Computed values

LaF in P21/c
functional: r2SCAN
theoretical density: 5.80 g cm⁻³
energy relative to the most stable decomposition products: 42 meV per atom
cohesion energy: 5.37 eV atom⁻¹
electronic density of states at the Fermi level N(E_F): 0.36 per eV per atom

Ca₂SbN₃ in C2/m
functional: r2SCAN
theoretical density: 5.05 g cm⁻³
energy relative to the most stable decomposition products: 74 meV per atom
cohesion energy: 4.17 eV atom⁻¹

Tc₅Sr₄O₁₅ in P4/m
functional: r2SCAN
theoretical density: 5.97 g cm⁻³
energy relative to the most stable decomposition products: 27 meV per atom
cohesion energy: 5.65 eV atom⁻¹
electronic density of states at the Fermi level N(E_F): 0.45 per eV per atom

Ba3IrO5 in Immm
functional: r2SCAN
theoretical density: 7.57 g cm⁻³
energy relative to the most stable decomposition products: 18 meV per atom
cohesion energy: 5.32 eV atom⁻¹

Mo9Si in P2/m
functional: r2SCAN
theoretical density: 9.61 g cm⁻³
energy relative to the most stable decomposition products: 118 meV per atom
cohesion energy: 5.55 eV atom⁻¹
electronic density of states at the Fermi level N(E_F): 0.73 per eV per atom

AgSbS₂ in C2/c
functional: r2SCAN
theoretical density: 5.45 g cm⁻³
energy relative to the most stable decomposition products: 36 meV per atom
cohesion energy: 3.06 eV atom⁻¹
measured: AgSbS2 (phase not stated): density = 5.2 g/cm³

Nb₂Sr₂O₅ in P2₁
functional: r2SCAN
theoretical density: 5.29 g cm⁻³
energy relative to the most stable decomposition products: 93 meV per atom
cohesion energy: 6.23 eV atom⁻¹

Sn₃AlInN₄ in P1
functional: r2SCAN
theoretical density: 6.44 g cm⁻³
energy relative to the most stable decomposition products: 111 meV per atom
cohesion energy: 4.16 eV atom⁻¹
electronic density of states at the Fermi level N(E_F): 0.10 per eV per atom